Computed values

Calculations on FeNi6 (space group R-3, no. 148) with MACE-MPA-0 (machine-learned potential) (remark: without LO-TO splitting) yield a top optical phonon of 248 cm-1.

Calculations on La2RuCo3 (space group P6_3/mmc, no. 194) with PET-OMat-S (machine-learned potential) (remark: without LO-TO splitting) yield a top optical phonon of 179 cm-1.

With PET-OMat-S (machine-learned potential), we obtain for W2Ga2Al7 (space group C2/m, no. 12) (remark: without LO-TO splitting) a top optical phonon of 361 cm-1.

With PBEsol, we obtain for Mn2FeGa (space group Fm-3m, no. 225) (remark: without LO-TO splitting) a top optical phonon of 284 cm-1.

With PET-OMat-S (machine-learned potential), we obtain for W4Ni9 (space group R-3m) (remark: without LO-TO splitting) a top optical phonon of 421 cm-1.

With PET-OMAD-S (machine-learned potential), we obtain for Rb2PdH4 (space group I4/mmm) (remark: without LO-TO splitting) a top optical phonon of 1877 cm-1.

With MACE-MPA-0 (machine-learned potential), we obtain for Zr4NS (space group I4_1md, no. 109) (remark: without LO-TO splitting) a top optical phonon of 377 cm-1.

Calculations on BaCuO2 (barium cuprate) (space group P3_121, no. 152) with PBEsol (remark: without LO-TO splitting) yield a top optical phonon of 582 cm-1.